At the DFT-r2SCAN level, AgCuPS4 (space group I-4) shows a C16 of -3.5 GPa.
At the DFT-r2SCAN level, Ti₃WAl (space group C2/m, monoclinic) shows a shear modulus G of 63.0 GPa, a Young modulus of 164 GPa, a Poisson coefficient of 0.30, a mass density of 7.17 g cm⁻³, a bulk modulus of elasticity of 139 GPa and an elastic anisotropy index Aᵁ of 0.56.
According to DFT-r2SCAN, SrYPt₂Ga₂ (space group P3̄m1, trigonal) has a principal component of the electric field gradient at the gallium site of 15.2 ×10²¹ V/m², a ηQ(Ga) of 0.00, a magnitude of the Ga quadrupole coupling constant of 63.0 MHz and a highest nuclear quadrupole resonance frequency of gallium of 31.5 MHz.
According to DFT-r2SCAN, cubic ReO3 (space group Pm-3m) has an interband contribution to ε2 at 0.5 eV of 5.2, an interband contribution to ε2 at 0.75 eV of 1.4, an interband contribution to ε2 at 1 eV of 0.54, an interband contribution to ε2 at 1.25 eV of 0.26, an interband contribution to ε2 at 1.5 eV of 0.14 and an interband contribution to ε2 at 2 eV of 0.06.
At the DFT-r2SCAN level, GdPdP (space group P6₃/mmc, hexagonal) shows a plasma frequency ωp of 2.78 eV, an rms band velocity at the Fermi level of 4.47 ×10⁵ m/s, a ρλ of 32.6 ×10⁻¹⁶ Ω m², a plasma frequency along the direction where it is lowest of 2.07 eV, a maximum plasma frequency of 3.08 eV and a ρλ along the most favorable axis of 29.1 ×10⁻¹⁶ Ω m².
According to r2SCAN shifted to the HSE06 gap, Ra₂GdAg₅S₆ (space group C2/m, monoclinic) has a n(589 nm) at 26° from the a axis of 2.66, a refractive index along the b axis at 589 nm of 2.67 and a n(589 nm) at 31° from c of 2.74.
At the DFT-HSE06 level, AuSe₂Br₆ (space group P1̄, triclinic) shows a max. abs. magnetic moment per Au atom (within atomic spheres) of 0.29 μ_B.
At the DFT-r2SCAN level, NbNi₁₂Si₃ (space group P4/mmm, tetragonal) shows an average Bader charge of Nb of 1.28 e, an average Bader charge of Ni of -0.21 e and an average Bader charge of Si of 0.40 e.
According to DFT-r2SCAN, Fr₃Lu(PO₄)₂ (space group P3̄m1, trigonal) has a calculated direct gap Eg^dir of 5.31 eV, a calculated band gap with SOC of 5.17 eV and a calculated minimum direct band gap with spin-orbit coupling of 5.32 eV.
At the DFT-r2SCAN level, W₅Mo (space group Cmmm, orthorhombic) shows a C11 of 547 GPa, a C12 of 194 GPa, a C13 of 196 GPa, a C22 of 515 GPa, a C23 of 226 GPa and a C33 of 514 GPa.
At the r2SCAN+rVV10 level, NaAcPo2 (space group R-3m) shows a basal-plane hole effective mass of 1.6 m₀ and a c-axis hole effective mass of 0.35 m₀.
According to DFT-r2SCAN, ZrTi2Pd3 (space group P4/mmm) has a Bader volume averaged over Zr sites of 15.0 Å^3, a Bader volume averaged over Ti sites of 10.8 Å^3 and a Bader volume averaged over Pd sites of 20.4 Å^3.